Simulation summary

At the r2SCAN meta-GGA level, the (010) surface of In5N2P3 in Cm (5.8 Å slab) shows a γ_surf of 0.8 J m-2.
According to EAM (force field), the (010) surface of Fe2CoPt3 in Cmmm (11.4 Å slab) has a γ_surf of 2.6 J m-2.
At the HSEsol level, the (110) surface of Ti4Ga5Sn in P4/m (9.0 Å slab) (remark: doubtful: it includes the strain energy of another functional's geometry) shows a γ_surf of 2.2 J m-2.
According to HISS, the (100) surface of perovskite rubidium copper trifluoride in I4/mcm (8.8 Å slab) (remark: doubtful: it includes the strain energy of another functional's geometry) has a γ_surf of 0.2 J m-2.
According to r2SCAN meta-GGA, the (100) surface of V8Cr in I4/mmm (8.8 Å slab) has a γ_surf of 2.6 J m-2.
At the r²SCAN+SOC level, the (110) surface of MgPdAuZn in F-43m (6.6 Å film) shows a γ_surf of 1.1 J m-2.
According to r2SCAN meta-GGA, the (110) surface of Y5CuIn4 in P4/mmm (7.4 Å slab) has a γ_surf of 1.0 J m-2.
At the r2SCAN meta-GGA level, the (110) surface of FeRhPdZn in F-43m (8.4 Å slab) shows a γ_surf of 1.8 J m-2.